Simulation summary

Crystal	Symmetry	System	Theory	Remark	Result	experiment
GaAl$_{3}$N$_{4}$	Cm	Ho replacing Ga (Ho$_\text{Ga}$)	r2SCAN with HSE06 band edges	-	zero-phonon line for electron capture in charge state +1 4.53 eV; relaxation energy for electron capture in charge state +1 0.55 eV; mean phonon energy ħω for electron capture at q = +1 65 meV; lower bound on the HR factor for electron capture at charge +1 8.5; classical nonradiative multiphonon (NMP) barrier for electron capture in charge state +1 7.12 eV; peak emission energy E$_{em}$ for electron capture at charge +1 (if radiative) 3.97 eV	-
CdSiAsP	I2$_{1}$2$_{1}$2$_{1}$	As vacancy (V$_\text{As}$)	hybrid DFT (HSE06)	-	acceptor ionization energy (0/-) 0.84 eV; trap depth E$_{c}$ − E$_{t}$ (0/-) 1.01 eV	-
SrIn$_{2}$S$_{4}$	Fddd	Li replacing Sr (Li$_\text{Sr}$), site 8b at 0.12 0.12 0.62, in the growth that favours it most	r2SCAN+rVV10 with HSE06 band edges	further charges may be stable	formation energy E$_{f}$ of the defect with charge 0 for a Fermi level at the top of the valence band 1.98 eV; formation energy E$_{f}$ of the defect with charge -1 for a Fermi level at the top of the valence band 2.66 eV	-
Zn$_{2}$MoO$_{4}$(TeO$_{3}$)	P2$_{1}$	H interstitial (H$_\text{i}$)	r2SCAN with HSE06 band edges	-	ZPL energy for hole capture by the 0 charge state 3.47 eV; E$_{rel}$ (h⁺ capture at q = 0) 0.92 eV; average phonon energy for hole capture in charge state 0 78 meV; S (Huang–Rhys, lower bound) for h⁺ capture at q = 0 11.7; classical hole capture barrier (q = 0) 1.78 eV; photoluminescence peak energy for radiative recombination of a valence-band hole with the defect in charge state 0 2.55 eV	-
C$_{12}$H$_{6}$Br$_{2}$Cu$_{2}$FeN$_{8}$	C2/c	(001)-oriented surface, terminated by H over H, from the bulk band edges	hybrid DFT (HSE06)	-	ionization potential 5.3 eV	-
LaOS	Cmce	(311)-oriented surface, terminated by O$_{2}$S over La$_{4}$S$_{2}$	DFT (r2SCAN)	-	γ$_{surf}$ 0.7 J m⁻²	-
V3Sn	Pm-3n	(111) surface, ending in Sn over 3 V	DFT (r2SCAN)	-	electron work function 4.2 eV	-
MnFe$_{4}$SiB$_{2}$	I4/mcm	(110)-oriented surface, terminated by B over Fe$_{4}$B$_{2}$	DFT (r2SCAN)	-	electron work function 5.0 eV	-
Co2FeAl	Fm-3m	-	DFT (r2SCAN)	-	magnetization 1.29 T; Fermi-level spin polarization 64 %	saturation magnetisation 1.23 T (bulk)
RbInP$_{2}$O$_{7}$	P2$_{1}$/c	(001)-oriented surface, terminated by a half layer of O over O, from the bulk band edges	hybrid DFT (HSE06)	-	ionization potential 8.4 eV	-
Y$_{2}$CuFeO$_{6}$	P2$_{1}$/c	(010)-oriented surface, terminated by 2 O over Y	r2SCAN+U	-	displacement of surface oxygen atoms away from the middle of the slab -0.21 Å	-
K2NiF4-type Sr$_{2}$TiO$_{4}$	-	(101)-oriented surface, terminated by a half layer of O over Sr, from the bulk band edges	DFT (r2SCAN)	-	ionization potential 4.5 eV	-